Simulation summary

α-cristobalite SiO2(101) surface with 4.9 single silanol groups per nm², band of the Si-O stretch of O bonded to Si and Sn (mixed with the Sn-O stretch of O bonded to Si and Sn; one mode per cell) at the reacting site after the step O-SiMe3* + Sn(NMe2)4 → O-Sn(NMe2)3* + SiMe3(NMe2) (earlier: SiMe3(NMe2) binds at O-H and loses NMe2 as HNMe2), 1.6 nm² cell; rev-vdW-DF2 (remark: the product may have lower forms); mean length of the stretching bonds: 1.612 Å
reaction Hf(NH2)Cp2Cl* → Hf(HCl)Cp2(NH)* on Hf/N-terminated HfN(100); r2SCAN+rVV10//rev-vdW-DF2 (remark: the same calculation in rev-vdW-DF2 missed its lab check; the barrier may be far too high, as the path may not begin at the reactant's lowest pose; the path's real top is probably higher; probably too high; only an estimate, as no saddle converged; a reactant or product has no intact minimum); activation barrier from the adsorbed reactant: 4.26 eV
initially bare monoclinic HfO2(-111), after adding 10.7 HCl per nm², one impact of a neutral 25 eV Ar atom, incident along the normal, on a line that passes 1.65 Å from Cl 1.4 Å below the top and 0.67 Å from H 4.0 Å below the top, slab at 0 K, depths below the host's highest atom, negative above it; r2SCAN molecular dynamics (remark: one trajectory, not a mean); distance from the projectile to its nearest atom (at 1.2 fs): 3.70 Å; distance from the projectile to its nearest atom (at 7.1 fs): 3.26 Å; distance from the projectile to its nearest atom (at 13 fs): 2.89 Å; distance from the projectile to its nearest atom (at 18.9 fs): 2.65 Å; distance from the projectile to its nearest atom (at 24.9 fs): 2.58 Å; distance from the projectile to its nearest atom (at 30.9 fs): 2.71 Å
crystalline BAs (F-43m) containing 6.25 Se_As impurities per hundred As sites (2.3×10²¹ cm⁻³), periodic array of neutral dopants, at the undoped r2SCAN lattice, no spin-orbit coupling; DFT-r2SCAN (remark: not checked against measurements); computed band gap of the undoped host: 1.364 eV